Na2ZrMo3O12 in C2/c; r²SCAN; mean Bader atomic volume of sodium 8.5 Å3; mean Bader atomic volume of zirconium 9.9 Å3; mean Bader atomic volume of molybdenum 9.5 Å3; mean Bader atomic volume of oxygen 14.1 Å3